Computed values

A neutral Se antisite on the S site (next to 6 Cd) in Cd7SnS2Se6 (P1, No. 1) (32-atom cell, from the pure elements) was studied in PET-OMAD-S (machine-learned potential), where its formation energy E_f equals 0.1 eV.
A neutral missing Ga atom in ordered Sc0.75Ga0.25N (C2/m, No. 12) (32-atom cell, from the pure elements) was studied in LDA (remark: doubtful: it includes the strain energy of another functional's geometry), where its formation energy E_f equals 5.7 eV.
A neutral missing Nb atom (next to 4 C and 2 N) in Ti3Nb2CN4 (I4mm, No. 107) (50-atom cell, from the pure elements) was studied in r2SCAN+SOC (remark: doubtful: it includes the strain energy of another functional's geometry), where its formation energy E_f equals 2.9 eV.
A neutral missing Zn atom in TiCoNiZn (F-43m, No. 216) (32-atom cell, from the pure elements) was studied in LDA (remark: doubtful: it includes the strain energy of another functional's geometry), where its formation energy E_f equals 2.9 eV.
A neutral missing As atom (site 3 of 3) in Al6As5Sb (R3, No. 146) (48-atom cell, from the pure elements) was studied in MS2 (remark: doubtful: it includes the strain energy of another functional's geometry), where its formation energy E_f equals 4.2 eV.
Within HSE06, a neutral Cd vacancy (next to 4 Te) in PbCd2STe2 (P3m1) (24-atom cell, from the pure elements) (remark: doubtful: it includes the strain energy of another functional's geometry) is found to have a formation energy E_f of 3.1 eV.
Within HSE06, a neutral missing Ta atom (site 2 of 3) in Ta10Ga6C (P-31m, No. 162) (34-atom cell, from the pure elements) (remark: doubtful: it includes the strain energy of another functional's geometry) is found to have a formation energy E_f of 1.9 eV.
Within r²SCAN, a neutral missing Rb atom in RbAlS2 (C2, No. 5) (32-atom cell, from the pure elements) (remark: doubtful: it includes the strain energy of another functional's geometry) is found to have a formation energy E_f of 4.2 eV.
A neutral missing F atom (site 3 of 6) in a sheet of ZnBi2F12 (30-atom cell, from the pure elements) was studied in PBEsol, where its formation energy E_f equals 1.8 eV.
A neutral missing O atom (3-fold site) in MgPd3O6 (Cmmm, No. 65) (40-atom cell, from the pure elements) was studied in PBEsol, where its formation energy E_f equals 2.0 eV.
A neutral Hf vacancy (site 2 of 2) in Hf4MoC5 (R-3m) (30-atom cell, from the pure elements) was studied in PET-OMat-S (machine-learned potential), where its formation energy E_f equals 8.7 eV.
Within PBEsol, a neutral native In interstitial in HfZr6In (P4/mmm, No. 123) (32-atom cell, from the pure elements) is found to have a formation energy E_f of 2.5 eV.